Calculated properties

VNb2ZrN4 (Pmm2, orthorhombic), Ti dopant on a Nb site (site 1 of 2), 1 of 8 replaced by AM05 → N(E) within ~0.4 eV of EF 0.427 states/eV per atom
ZrMgLi2Se2S2 (P2/m, monoclinic) by PET-MAD-S 1.6 (machine-learned potential) → G_VRH 33.14 GPa, Young's modulus (Voigt–Reuss–Hill average) 81.39 GPa, largest normal-mode wavenumber at the simulation cell's Brillouin-zone center 363.5 cm-1, excess enthalpy over a mechanical mixture of P2/m Li2MgZrSe4 and P2/m Li2MgZrS4 18.05 meV atom⁻¹, Poisson's ratio (Voigt–Reuss–Hill average) 0.228, longitudinal sound speed in the polycrystalline material 4.988 km s⁻¹
(110)-oriented WVNbTa surface (F-43m, cubic), 6.7 Å thin film by r²SCAN → N(E) within ~0.2 eV of EF 1.251 states/eV per atom
(11-20)-oriented Al3Cu3Ag surface (R3m, rhombohedral), 4.1 Å thin film by PET-MAD-S 1.6 (machine-learned potential) (remark: doubtful: the cells may differ in a second way, such as a distortion that only some of them made, so their differences needn't come from the stated change) → E_surf 1.27 J/m2
LaCa4Sr2 (P3m1, trigonal) by MACE-MPA-0 (machine-learned potential) → c44 7.09 GPa, Poisson's ratio (Voigt–Reuss–Hill average) 0.293, longitudinal sound speed in the polycrystalline material 3.392 km s⁻¹, polycrystalline shear wave velocity 1.834 km s⁻¹, Debye temperature from elastic constants 171.9 K
Cr2ScYO8 (I-4m2, tetragonal) by GGA-PBEsol → c13 101.2 GPa, c33 310.3 GPa, c44 48.41 GPa, maximum atom-resolved spin moment 0.779 μB, Poisson's ratio (Voigt–Reuss–Hill average) 0.346, longitudinal sound speed in the polycrystalline material 7.122 km s⁻¹
Y5Ge2O12 (C2/m), Se substituting for O (site 3 of 4), 1 in 24 by r²SCAN → substitution energy E_sub 2.29 eV
BaSrGe3 (Cmcm), (001) surface, 4.2 Å film by GGA-PBEsol → E_surf 0.65 J/m2